DFT results

LaCF [C2/m, no. 12] by DFT-r2SCAN => abs. cross section per particle volume (small sphere in water, 400–700 nm) 28 μm²/μm³, abs. cross section per particle volume (small sphere in water, 700–1350 nm) 12 μm²/μm³
In2Nb3TaC2 [P3m1, no. 156] by DFT-r2SCAN => abs. cross section per particle volume (small sphere in water, 400–700 nm) 10 μm²/μm³, abs. cross section per particle volume (small sphere in water, 700–1350 nm) 6.1 μm²/μm³
ScHfRu2 [P4/mmm] by DFT-r2SCAN => abs. cross section per particle volume (small sphere in water, 400–700 nm) 11 μm²/μm³, abs. cross section per particle volume (small sphere in water, 700–1350 nm) 8.4 μm²/μm³
ZnPtMg [Cmcm, no. 63] by DFT-r2SCAN => abs. cross section per particle volume (small sphere in water, 400–700 nm) 25 μm²/μm³, abs. cross section per particle volume (small sphere in water, 700–1350 nm) 3.7 μm²/μm³
Au2SnBi [R-3m] by DFT-r2SCAN => abs. cross section per particle volume (small sphere in water, 400–700 nm) 6.8 μm²/μm³, abs. cross section per particle volume (small sphere in water, 700–1350 nm) 1.8 μm²/μm³
Ga4CuIr3 [I4/mmm, no. 139] by DFT-r2SCAN => abs. cross section per particle volume (small sphere in water, 400–700 nm) 14 μm²/μm³, abs. cross section per particle volume (small sphere in water, 700–1350 nm) 4.5 μm²/μm³
RhNiSc [Imma, no. 74] by DFT-r2SCAN => abs. cross section per particle volume (small sphere in water, 400–700 nm) 13 μm²/μm³, abs. cross section per particle volume (small sphere in water, 700–1350 nm) 3.8 μm²/μm³
YNiSiN [P4/nmm] by DFT-r2SCAN => abs. cross section per particle volume (small sphere in water, 400–700 nm) 13 μm²/μm³, abs. cross section per particle volume (small sphere in water, 700–1350 nm) 15 μm²/μm³
Sn4AgMg3Ba2 [P-4m2, no. 115] by DFT-r2SCAN => abs. cross section per particle volume (small sphere in water, 400–700 nm) 13 μm²/μm³, abs. cross section per particle volume (small sphere in water, 700–1350 nm) 9.2 μm²/μm³
Al4TiZr [F-43m, no. 216] by DFT-r2SCAN => abs. cross section per particle volume (small sphere in water, 400–700 nm) 12 μm²/μm³, abs. cross section per particle volume (small sphere in water, 700–1350 nm) 3.6 μm²/μm³
Au6LaCa5 [Cmmm, no. 65] by DFT-r2SCAN => abs. cross section per particle volume (small sphere in water, 400–700 nm) 37 μm²/μm³, abs. cross section per particle volume (small sphere in water, 700–1350 nm) 5.3 μm²/μm³
Ca4ScNb3N8 [R-3m] by DFT-r2SCAN => abs. cross section per particle volume (small sphere in water, 400–700 nm) 6.6 μm²/μm³, abs. cross section per particle volume (small sphere in water, 700–1350 nm) 19 μm²/μm³
SnAl4Zn3Ca2 [P-4m2, no. 115] by DFT-r2SCAN => abs. cross section per particle volume (small sphere in water, 400–700 nm) 8.8 μm²/μm³, abs. cross section per particle volume (small sphere in water, 700–1350 nm) 5.3 μm²/μm³
In2ZnPd8 [C2/m, no. 12] by DFT-r2SCAN => abs. cross section per particle volume (small sphere in water, 400–700 nm) 20 μm²/μm³, abs. cross section per particle volume (small sphere in water, 700–1350 nm) 5.1 μm²/μm³
GaIrSr [P4/nmm, no. 129] by DFT-r2SCAN => abs. cross section per particle volume (small sphere in water, 400–700 nm) 21 μm²/μm³, abs. cross section per particle volume (small sphere in water, 700–1350 nm) 4.5 μm²/μm³
CuIrSr6 [C2/m, no. 12] by r²SCAN+rVV10 => abs. cross section per particle volume (small sphere in water, 400–700 nm) 44 μm²/μm³, abs. cross section per particle volume (small sphere in water, 700–1350 nm) 8.3 μm²/μm³
Bi8Au3Ni [R-3, no. 148] by r²SCAN+rVV10 => abs. cross section per particle volume (small sphere in water, 400–700 nm) 11 μm²/μm³, abs. cross section per particle volume (small sphere in water, 700–1350 nm) 2.9 μm²/μm³
Sn2RhNiCa2 [Pmc21, no. 26] by DFT-r2SCAN => abs. cross section per particle volume (small sphere in water, 400–700 nm) 24 μm²/μm³, abs. cross section per particle volume (small sphere in water, 700–1350 nm) 6.8 μm²/μm³
Ca2IrGe2 [C2/m] by DFT-r2SCAN => abs. cross section per particle volume (small sphere in water, 400–700 nm) 15 μm²/μm³, abs. cross section per particle volume (small sphere in water, 700–1350 nm) 6.8 μm²/μm³
Sr2Y3Te6 [C2/m] by r²SCAN+rVV10 => abs. cross section per particle volume (small sphere in water, 400–700 nm) 4.8 μm²/μm³, abs. cross section per particle volume (small sphere in water, 700–1350 nm) 1.9 μm²/μm³
Ti4C2BiAs [P-6m2, no. 187] by DFT-r2SCAN => abs. cross section per particle volume (small sphere in water, 400–700 nm) 15 μm²/μm³, abs. cross section per particle volume (small sphere in water, 700–1350 nm) 5.6 μm²/μm³
Ga4Au3Ba2Si [P-4m2, no. 115] by DFT-r2SCAN => abs. cross section per particle volume (small sphere in water, 400–700 nm) 19 μm²/μm³, abs. cross section per particle volume (small sphere in water, 700–1350 nm) 4.9 μm²/μm³
PtRh6Ru2 [C2/m, no. 12] by DFT-r2SCAN => abs. cross section per particle volume (small sphere in water, 400–700 nm) 6.1 μm²/μm³, abs. cross section per particle volume (small sphere in water, 700–1350 nm) 1.4 μm²/μm³
PtNiSc2C [P4/mmm, no. 123] by DFT-r2SCAN => abs. cross section per particle volume (small sphere in water, 400–700 nm) 21 μm²/μm³, abs. cross section per particle volume (small sphere in water, 700–1350 nm) 6.6 μm²/μm³